First-principles data

We ran RPBE on C at the Σ3 (110) twist grain boundary in bcc W (one solute atom per 0.85 nm²) (remark: only its sign in r2SCAN was checked against measurements) and found that its ΔW_sep per solute atom (Rice-Wang), as-cleaved solute site, negative for embrittlement is -0.73 eV.

When As at the Σ19 (116)[11̄0] symmetric tilt grain boundary in bcc Mo (1 solute atom per 0.61 nm²) is calculated with r2SCAN (remark: only its sign was checked against measurements), the ΔW_sep per solute atom (Rice-Wang), as-cleaved solute site, negative for embrittlement is -1.33 eV and the change in work of separation per unit area (solute left in its as-cleaved position) is -0.35 J m⁻².

When In replacing Cu at the Σ5 (310) symmetric tilt boundary about [001] in the θ phase CuAl₂ (1 solute atom per 0.91 nm²) is calculated with r2SCAN (remark: not checked against measurements), the free-surface minus interface segregation energy per solute atom (Rice-Wang, negative = embrittling), with the most stable site on either fracture surface is -2.08 eV, the change in the Griffith work of interfacial separation due to the solute (most stable site on either fracture surface) is -0.37 J m⁻² and the surface segregation energy from a substitutional site in bulk CuAl₂, solute at its most stable site on either fracture surface (negative if bound) is -2.38 eV.

When gold at a Σ = 17 (410)[001] symmetrical tilt boundary in an fcc copper bicrystal (1 solute atom per 0.79 nm²) is calculated with RPBE (remark: only its sign in r2SCAN was checked against measurements), the free-surface minus interface segregation energy per solute atom (Rice-Wang, negative = embrittling), with the most stable site on either fracture surface is -0.04 eV.